Calculated properties

PET-MAD-S 1.6 (machine-learned potential) run on Hg₃ZnTe₄ (I-42m, No. 121) finished: bulk modulus B = 41 GPa
r2SCAN meta-GGA run on Nb₂Mo₃ (R-3m, No. 166) finished: volume = 17 Å³/atom
r2SCAN meta-GGA run on NaZnAsO₄ (I-4, No. 82), -1% uniaxial strain along [100] (remark: without LO-TO splitting) finished: highest phonon wavenumber at q = 0 (without LO–TO splitting) = 840 cm^-1
r2SCAN meta-GGA run on RuPtO4 (Cmmm), -1.2% biaxial strain in the (001) plane finished: cell parameter a = 6.306 Å, b = 6.315 Å, c-axis length = 3.160 Å, ρ = 9.505 g/cm^3, average nearest-neighbour interatomic distance = 1.948 Å, minimum first-shell distance around Ru = 1.926 Å
SevenNet-0 (machine-learned potential) run on CaNiC (P4₂/mmc, No. 131), on the lattice of CaNiN (remark: without LO-TO splitting) finished: highest phonon wavenumber at q = 0 (without LO–TO splitting) = 993 cm^-1
PET-OMAD-S (machine-learned potential) run on ScZrW4 (F-43m) finished: lowest zone-centre optic mode frequency (negative when imaginary) = 139.8 cm^-1
DFT (PBEsol) run on YCo4Ga (F-43m), -1% uniaxial strain along [001] finished: lowest zone-centre optic mode frequency (negative when imaginary) = 108.4 cm^-1
DFT (PBEsol) run on Lu₃Zn₂Ga (P4/mmm, No. 123) finished: E_form = -0.4 eV per atom
r2SCAN meta-GGA run on Sr₂AlSbO₆ (I4/m, No. 87) finished: volume = 12 Å³/atom
r2SCAN meta-GGA run on Rb₂InBi (Cmcm, No. 63) (remark: without LO-TO splitting) finished: highest phonon wavenumber at q = 0 (without LO–TO splitting) = 113 cm^-1
PET-MAD-S 1.6 (machine-learned potential) run on Na₂NiZnO₄ (P2/m, No. 10) finished: lowest zone-centre optic mode frequency (negative when imaginary) = 145.2 cm^-1
r2SCAN meta-GGA run on VZr₂S₆ (P-31m, No. 162) finished: calculated bandgap energy = 0.0 eV